Simulation summary

Compound; Symmetry; System; Theory; Remark; Result
Ga4BAs5; R3m; [11-20] axis strained uniaxially by +1%; HSE06; -; mean atomic volume 21 Å3/atom
Cd3Zn3SeTe5; P3m1; +1% uniaxial strain along [0001]; HSE06; -; "calculated direct band gap 1.139 eV; strain energy 0.684 meV per atom; longitudinal stress in uniaxial tension (+) or compression (−) 0.708 GPa"
B2 NiMn; Pm-3m; +1.6% uniaxial strain along [110], other dimensions held; PET-OMat-S (machine-learned potential); -; min. optical phonon freq. at Γ (imag. as negative) 228.8 cm-1
HfSe; P63/mmc; -; PET-OMat-S (machine-learned potential); -; mean atomic volume 19 Å3/atom
ZrWS4; P2/m; -; rVV10; -; mean atomic volume 20 Å3/atom
Ti3Sb; Pm-3m; -; BEEF-vdW; -; "DOS within ~0.2 eV of E_F 1.534 states/eV per atom; mean carrier speed at the Fermi energy 2.104 10⁵ m/s; Drude plasma energy ħω_p averaged over directions 3.722 eV; product of resistivity and electron mean free path, averaged over directions 9.808 10⁻¹⁶ Ω m²"
BAl6Sb6As; R3m; -; PBEsol; -; min. optical phonon freq. at Γ (imag. as negative) 29.01 cm-1
CdZnS2; R3m; -; r2SCAN; -; "min. optical phonon freq. at Γ (imag. as negative) 34.11 cm-1; in-plane (⊥ c) lattice thermal conductivity at 300 K 7.818 W m-1 K-1"
LiZrBi; P4/nmm; in the unit cell of ScZrBi; N12; -; DOS within ~0.2 eV of E_F 1.112 states/eV per atom
Sn5Si2C; P3m1; under 2 GPa; r2SCAN; -; mean atomic volume 25 Å3/atom
Nb2PdSi2; Immm; -; HSE06; -; min. optical phonon freq. at Γ (imag. as negative) 103.8 cm-1
Sc2PBi; P63/mmc; (11-20) biaxial strain, ε = +0.5%; HISS; -; calculated energy band gap 0.0 eV
Ga2Al2Te5Se; Cm; -; rVV10; -; mean atomic volume 29 Å3/atom
In2S; P-3m1; -; PBEsol; -; min. optical phonon freq. at Γ (imag. as negative) 80.78 cm-1
TiVNi6; Cmmm; -; r2SCAN; -; "crystal density 8.399 g cm⁻³; average nearest-neighbour interatomic distance 2.469 Å; unit-cell edge length a 4.978 Å; b 7.187 Å; cell length c 4.985 Å; average V-site bond length (12 nearest neighbors) 2.500 Å"
WMoSi2C4; P3m1; [0001] axis strained uniaxially by +2%; PBEsol; without LO-TO splitting; highest Γ-point phonon frequency 790 cm-1
NbVB2; Pmc21; -; PET-OMat-S (machine-learned potential); -; heat of formation -0.7 eV per atom
Ga2AlP2As; I-4m2; (001) biaxial strain, ε = -2.25%; PBEsol; -; "strain energy 9.299 meV per atom; mean biaxial stress (tension positive) -3.097 GPa"
Ba4BiAsO8; Cmmm; [100] axis strained uniaxially by -1.5%; PBEsol; -; mean atomic volume 16 Å3/atom
ScNb2Al; P4/mmm; -; HISS; doubtful; mean carrier speed at the Fermi energy 3.419 10⁵ m/s
CsAg2Cl2I; P21/m; -; HSE06; -; min. optical phonon freq. at Γ (imag. as negative) 20.22 cm-1
MgInAlS4; I-4; -; r2SCAN+D4; -; CBM effective mass 0.32 m_e
CaCoCu2O4; P4/mmm; -; HSE06; doubtful: the cells may be in different spin or electronic states, so their differences needn't come from the stated change; total magnetic moment per atom 0.6 μ_B/atom
CuGaC4N4; P-43m; -; r2SCAN; -; heat of formation 0.3 eV per atom